First-principles data

Calculations on Ga2SeTe2 in Cc with r2SCAN+rVV10 and r2SCAN (remark: signs depend on the cell's orientation) yield a piezoelectric polarisation per unit strain, e31 of 0.01 C m⁻², a piezoelectric polarisation per unit strain, e32 of -0.02 C m⁻², a piezoelectric polarisation per unit strain, e33 of 0.25 C m⁻² and a piezoelectric polarisation per unit strain, e35 of 0.01 C m⁻². Calculations on CuGeSe7Y3 in P63 with HSE06 + SOC yield a thermoelectric power of the undoped crystal parallel to the a axis at 900 K of 4 μV/K and an intrinsic Seebeck coefficient along the c axis at 900 K of -999 μV/K. With r2SCAN+U, we obtain for CaCo2F6 in P-31m (for T = 300 K) a third- to second-order force ratio F3/F2 in percent at classical thermal displacements of 22, a percentage contribution of four-phonon processes to the scattering of heat-carrying phonons of 9 and a percentage contribution of tunneling to thermal conductivity of 7. With r2SCAN, we obtain for LaNiSb2 in P4/nmm a percent expansion of the a axis for 1% volume expansion of 0.28 and a percentage change in lattice constant c for a volume change of 1% of 0.44. Calculations on 3R-zirconium(II) chloride with HSE06 + SOC yield a thermoelectric power of the undoped crystal parallel to the a axis at 900 K of 300 μV/K and an intrinsic Seebeck coefficient along the c axis at 900 K of -943 μV/K. Calculations on TaRu3 in I4/mmm with r2SCAN yield a Ta RMS displacement per axis at 298 K of 0.063 angstrom and a Ru RMS displacement per axis at 298 K of 0.060 angstrom. Calculations on GeMnSe4 in P2/m (for T = 300 K) with r2SCAN+rVV10 (remark: metallic, and in good metals electrons carry most of the heat; the lattice part leaves out scattering by electrons, so may be too high) yield a lattice component of thermal conductivity (κl) of 9.4 W/m·K, an isotope-pure lattice thermal conductivity (LTC) of 9.7 W/m·K, a lattice thermal conductivity κL for 100 nm grains of 6.1 W/m·K, a thermal diffusivity due to phonons of 5.3 mm²/s, a CV per unit volume of 1.77 MJ/(m³ K) and a heat-capacity-weighted relative anharmonic linewidth (% of phonon frequency) of 1.1. Calculations on CoFe4MgO8 in R3m with r2SCAN+U (remark: without LO-TO splitting) yield a maximum zone-center phonon frequency (no LO-TO splitting) of 679 cm⁻¹.